First-principles data

CSi (P6₃mc), N substituting for C at the Si-core basal-plane 90° Shockley partial, 4H polytype, Burgers vector 1/3⟨1-100⟩, line along ⟨11-20⟩, glide plane (0001), core structure: glide set, with the single-period reconstruction, one defect per 12.3 Å of line
functional: DFT (r2SCAN)
nearest-neighbor distance of N at the dislocation core, charge state +1: 1.85 Å
Löwdin charge on N at the dislocation core in charge state +1: -0.87 e
lowest-energy site to core center distance (q = +1): 2.9 Å
excess Voronoi volume, in the undecorated dislocation core, of the lowest-energy site for defect charge +1: -4.1 %

bare (111)-oriented Ir, band of the in-plane vibration of H bonded to three Ir (the 2nd highest in wavenumber of 3 such; one mode per cell) at the reacting site after the step SiH3* → SiH2* + H* (earlier: SiH4 dissociates at its bond to H), lateral cell size 1.0 nm²
functional: rev-vdW-DF2
remark: not checked against measurements; one H had left the Si atom beforehand, which the equation doesn't show; the product may have lower forms
integrated IR absorption intensity per cell, polarised along the surface normal: 0.1 km/mol

HfSiO4 (I41/amd), P on Si's site next to Si on Hf's site, charge +1, Cs symmetry
functional: PBEsol at r2SCAN's lattice
remark: the structure may be metastable in r2SCAN
mean separation of the defect's phosphorus atom from 4 neighbouring oxygen atoms: 1.545 Å

acetylacetone (enol) adsorbed on fluorinated α-Al2O3(1-102), with 8.2 terminal F and 8.2 bridging F per nm², non-dissociative adsorption, θ = 0.82 nm⁻²
functional: RPBE-D3//r2SCAN+rVV10
remark: not checked against measurements; the surface is metastable, as it has a lower form; a bond of the surface opens
adsorption energy (negative if bound): -2.16 eV

HfZrO4 (Pc), Si on Hf's site next to a vacancy of O, polar orthorhombic phase, Hf and Zr in alternate (001) planes, charge -1, at a 3-fold site of O, C1 symmetry, atom: the defect's Si, with 2 O as neighbours
functional: PBEsol at r2SCAN's lattice
ωE (stiffest axis, all other atoms clamped): 423 cm-1

amorphous In-Ga-Zn oxide (In:Ga:Zn = 5:1:3), O atom (bonded to 2 In and 2 Zn; 3.37 Å from the defect) at interstitial H (charge +1; as a hydroxyl; nearest metals Zn at 2.4 Å, Zn at 2.5 Å, Zn at 2.5 Å, In at 2.6 Å and In at 2.7 Å)
functional: HSE06 on r2SCAN geometries
remark: such values missed their lab check; a learned potential made the glass; the structure isn't a minimum in HSE06; includes a lasting rearrangement of the glass; the sign means little, as η is near 1
nuclear quadrupole coupling constant C_Q of ¹⁷O: 2.36 MHz

NbSi2 (P6222), H trapped at a vacancy of Si, H next to 1 Si and 1 Nb
functional: r2SCAN+rVV10 on rescaled r2SCAN geometries
remark: not checked against measurements
interstitial H–vacancy binding energy without zero-point correction (positive = attractive): 0.89 eV
energy released when the vacancy captures an interstitial H atom (positive if exothermic, with r²SCAN zero-point correction): 0.90 eV

gas-phase dissociation Si(iBu)F3 → SiF3 + iBu
functional: CCSD(T)//ωB97X-D3(BJ)
remark: not checked against measurements
bond dissociation energy D_0: 4.25 eV

Cl-terminated α-cristobalite SiO₂(101) (4.9 Cl nm⁻²), etch step (*O)3SiCl + HF(g) + NH3(g) → (*O)2SiClF + *OH + NH3(g) (HF breaking the Si-O back bond, with NH3 as the proton's relay), periodic slab with a lateral area of 1.63 nm²
functional: transition-state theory on rev-vdW-DF2//r2SCAN+rVV10
remark: r2SCAN+rVV10 missed its lab check on barriers; the products lie above the transition state
log10 k (k in s⁻¹, reaction from the adsorbed state, 25 °C): 0.6
log10 k (k in s⁻¹, reaction from the adsorbed state, 250 °C): 5.0
log10 k (k in s⁻¹, reaction from the adsorbed state, 600 °C): 7.3

the reaction Ni(iPr-amd)2(g) + 2 SiH2I2(g) → NiSi2(s) + 2 CH3CH(CH3)NCHCH3(g) + 2 C2H2(g) + 2 HCN(g) + 3 H2(g) + 4 HI(g), iPr-amd: N,N'-diisopropylacetamidinate
functional: optB88-vdW//rev-vdW-DF2
remark: this method missed its lab check, putting depositions too far uphill
ΔE_elec of reaction: 10.94 eV
ΔG at 200 °C with each gas at 1 bar: 2.59 eV
ΔG at 300 °C with each gas at 1 bar: 1.13 eV
ΔG at 400 °C with each gas at 1 bar: -0.33 eV

single Mg atom on a pristine 2D GaS sheet, one monolayer thick and freestanding
functional: RPBE on r2SCAN+rVV10 geometries
remark: not checked against measurements; the highest hop lies on one face, not in the crossing
energy barrier for passing through the monolayer from the landing site: 1.51 eV

free-standing fluorite (Fm-3m) CeO₂(100) slab with 6 cation layers, after adsorption of 1 HF per 29 Å² on each of the two surfaces
functional: HSE06 on r2SCAN+rVV10 geometries
remark: not checked against measurements
surface energy σ (mean of both faces, relative to the crystal and free HF at 0 K): 0.43 J m⁻²
ΔE with bulk fluorite (Fm-3m) and free HF at 0 K as references: 131.8 meV per cation
mean HF uptake energy per molecule, relative to the adsorbate-free film (negative if downhill): -2.026 eV

AlN(10-10), with one OH on each top Al and one H on each top N, band of the antisymmetric C-H stretch of CH3 bonded to N (the higher in wavenumber of 2 such; 5 modes per cell) at the reacting site after the step O-H* + Hf(NMe2)4 → O-Hf(NMe2)3* + HNMe2, 0.9 nm² cell
functional: DFT (PBEsol)
remark: the product may have lower forms
mean bond distance of the stretching bonds: 1.106 Å

cubic Y2O3 (Ia-3), interstitial H next to interstitial H, charge 0, C1 symmetry, local vibrational mode: the 6th highest of 6, a bend or wag of H across its bond to O
functional: DFT (r2SCAN)
remark: the structure may be metastable in r2SCAN
¹⁶O → ¹⁸O isotope shift of the harmonic frequency for an O atom 0.98 Å from the defect H atom: -1.2 cm-1

the aqueous cleavage of the Si-Ge bond of SiH(OH)2-GeH3 (a cluster model of SiGe) by HF2⁻ with NH4⁺, 3 further explicit waters, etchant at 1 mol/L, its parts already together, associative path
functional: ωB97M-V/C-PCM//B3LYP-D4
remark: this method missed its lab check; the change with temperature is unreliable; ωB97M-V's barriers for Ge and SiGe are far above those from measured etch rates
decadic logarithm of the Eyring–Polanyi rate per bond in s⁻¹ at 80 °C with the pre-formed etchant complex at 1 mol dm⁻³: 2.2

F on S's site in free-standing monolayer MoS2 (2H) under 2% biaxial compression
functional: r2SCAN+rVV10
remark: not checked against measurements
charge-neutral formation energy with respect to F₂ gas and α-sulfur: -0.76 eV

amorphous InGaZnO4 (cooled at 270 K/ps), O vacancy holding one H (charge 0; as H on metal; the missing O was bonded to 2 In, 1 Ga and 1 Zn; nearest metals In at 2.1 Å, Zn at 2.2 Å, In at 2.3 Å, Ga at 3.2 Å and Ga at 3.4 Å)
functional: DFT (r2SCAN)
remark: not checked against measurements; a learned potential made the glass; it may ionize in a larger cell; this form is never the stable one in HSE06
rms width of the whole ESR spectrum from In, Ga and H hyperfine coupling: 701.2 mT
standard deviation σ of the entire In, Ga and H hyperfine pattern in ESR after removing the nucleus with the largest contribution: 27.5 mT
spin participation ratio (as a fraction of a cell of about 170 atoms): 0.029

tetragonal GeO₂, zinc-on-germanium substitution, charge -1, spin 1/2, about D2h symmetry, nucleus: O with 2 Ge at 1.84 to 1.87 Å and 1 Zn at 1.95 Å, 1.95 Å from the atom with the most spin, mean of 4 alike
functional: r2SCAN on HSE06 geometries
remark: in a test radical the isotropic part was over 25% off the all-electron value
isotropic hyperfine interaction with the oxygen-17 nucleus: -38.4 MHz
uniaxial hyperfine constant b of the oxygen-17 nucleus (A∥ = a + 2b): -26.0 MHz

CH3OH adsorbed on Ru(0001) precovered with 2.5 acac per nm², 1.59 nm² cell, acac: acetylacetonate
functional: optB88-vdW//rev-vdW-DF2
remark: the same calculation in rev-vdW-DF2 missed its lab check on clean surfaces
adsorption energy E_ads (negative = bound): -0.89 eV

the aqueous cleavage of the Ge-Cl bond of Ge(OH)3-Cl by HCl, 3 further explicit waters, etchant at 1 mol/L, its parts already together, associative path
functional: PBE0-D3(BJ)/SMD//B3LYP-D4
remark: this method missed its lab check
Gibbs free energy of the reactant complex relative to the separated reactants at 25 °C: 10.4 kJ/mol
Gibbs free energy change for forming the intermediate adduct from the separated reactants at 25 °C: 23.7 kJ/mol
ΔG(separated reactants → product complex) at 25 °C: 10.0 kJ/mol

InP (111)A (clean, 2x2 reconstruction), reaction AsH2C(CH3)3(g) → AsHC(CH3)3* + H* (dissociative adsorption; AsHC(CH3)3 goes to the In atom and H to the P atom) at two bonded surface atoms (bare In and bare P), 1.80 nm² slab cell
functional: transition-state theory on rev-vdW-DF2//r2SCAN+rVV10
remark: r2SCAN+rVV10 missed its lab check on barriers
log10 of the surface reaction rate constant in s⁻¹, starting from the adsorbed state, at 400 °C: 6.6
log10 of the surface reaction rate constant in s⁻¹, starting from the adsorbed state, at 550 °C: 7.7
log10 of the surface reaction rate constant in s⁻¹, starting from the adsorbed state, at 700 °C: 8.5

a-InGaZnO (In:Ga:Zn = 3:2:1), O atom (bonded to 2 In and 1 Ga at 1.90 to 2.20 Å), no defects, quench #7
functional: r2SCAN with semicore states
remark: such values missed their lab check; a learned potential made the glass; the sign means little, as η is near 1
nuclear quadrupole coupling constant C_Q of ¹⁷O: 5.16 MHz

wurtzite GaN, silicon–vacancy defect pair (Si_Ga–V_Ga), spin-polarized, total moment 1 μB at charge state -1 and 0 μB at charge state -2
functional: DD-r2SCAN
remark: from an extrapolated curve; such barriers missed their lab check, and real ones can be far lower
classical hole capture barrier at charge -2 from the configuration coordinate diagram: 1.30 eV

amorphous Ga-Zn oxide (Ga:Zn = 1:2), O atom (bonded to 1 Ga and 2 Zn; 3.85 Å from the defect) at an O vacancy (charge +2; the missing O was bonded to 3 Zn; nearest metals Zn at 2.1 Å, Zn at 2.7 Å, Zn at 2.7 Å, Ga at 3.2 Å and Zn at 3.3 Å)
functional: DFT (r2SCAN)
remark: not checked against measurements; a learned potential made the glass; includes a lasting rearrangement of the glass; without the cell's charged background, about 0.2 eV higher per unit of positive charge; with the core hole its sign may differ
initial-state contribution to the O 1s binding energy shift from the average over O atoms in the defect-free film: 0.25 eV
initial-state O 1s core-level binding energy shift relative to the same atom in the defect-free structure: 0.47 eV

a-InGaZnO (In:Ga:Zn = 1:4:1), O atom (bonded to 2 Ga and 1 Zn at 1.85 to 1.97 Å), no defects, quench #6
functional: r2SCAN with semicore states
remark: such values missed their lab check; a learned potential made the glass
nuclear quadrupole coupling constant C_Q of ¹⁷O: 4.90 MHz

amorphous Al3O3N, reaction Al-O + HBr → Al-Br + H-O of one molecule with one Al-O bond, at one 1.95 Å bond picked for a low transition state, with the attacked Al bonded to 4 O and 1 N, and the leaving O to 3 Al at angles of 109° and 138° to the bond
functional: PBE0-D3(BJ) on r2SCAN+rVV10 geometries
remark: the same calculation in r2SCAN+rVV10 missed its lab check on reaction energies; a learned potential made the glass; other bonds change too; the search is unsure in glasses with a metal; the molecule falls apart with no barrier
energy of the product minus that of the free molecule plus the empty glass: 0.87 eV

fcc Cu Σ5(210)[001] STGB (Mo on a host site at the boundary), 0 K tensile test normal to the GB at fixed cross section, one Mo solute per 0.14 nm² of GB, bicrystal model with 30 sites, 3.6 Å smallest width and 12 Å GB spacing, elongation relative to the clean bicrystal, tension positive
functional: DFT (r2SCAN)
normal stress at 0% strain: -4.4 GPa
normal stress at 3% strain: 2.3 GPa
normal stress at 6% strain: 7.8 GPa
normal stress at 9% strain: 12.2 GPa
normal stress at 12% strain: 15.3 GPa
normal stress at 15% strain: 17.4 GPa

tetragonal O₃PbTi, erbium-on-lead substitution
functional: hybrid DFT (HSE06)
remark: this method missed its lab check on levels
FWHM at 300 K of the luminescence from hole capture by a centre of charge 0: 0.64 eV

bare monoclinic HfO₂(-111), reaction SiH(NMe2)3 → SiH(NMe2)2* + NMe2* (dissociative adsorption), 1.31 nm² slab cell
functional: rev-vdW-DF2//r2SCAN+rVV10
remark: not checked against measurements
precursor-state adsorption energy before reaction (negative = bound): -1.53 eV
reaction energy from separated reactants to product: -1.68 eV
E(product, best site found) − E(separated reactants): -2.29 eV

Mo(110)/m-HfO₂(010)/Mo(110) (+5.6 O/nm²), Mo atom (bonded to 1 H at 1.81 Å and 10 Mo at 2.61 to 3.28 Å; bonded to the added H; in the electrode's outer plane) at interstitial H (1.6 Å into the monoclinic HfO2(010) from the electrode's outer plane) in a stack
functional: DFT (r2SCAN)
remark: one small model of the interface
Mo Bader charge (ground state): 0.23 e

monoclinic ZrO2 (P21/c), vanadium (V, which isn't a vacancy) on Zr's site, charge -2, spin 3/2, about C1 symmetry, nucleus: O with 2 Zr at 1.99 to 2.08 Å and 1 V at 2.17 Å, 2.17 Å from the atom with the most spin
functional: r2SCAN on HSE06 geometries
nuclear quadrupole coupling constant of ¹⁷O: -0.90 MHz
spin-up minus spin-down electron count in the atom's Voronoi cell: 0.029 electrons

the gas-phase oxidative addition Ir(CH2CHCH2)(CO)2 + CH3CH2I → Ir(CH2CHCH2)(C2H5)I(CO)2
functional: transition-state theory with Eckart tunneling on ωB97M-V//ωB97X-D3(BJ)
remark: this method missed its lab check on rates; may be far slower at low pressure; backside and radical paths weren't searched
log₁₀ reaction probability per collision (100 °C, high-pressure limit): -25.5
log₁₀ reaction probability per collision (200 °C, high-pressure limit): -21.4
log₁₀ reaction probability per collision (300 °C, high-pressure limit): -18.7
log₁₀ reaction probability per collision (400 °C, high-pressure limit): -16.7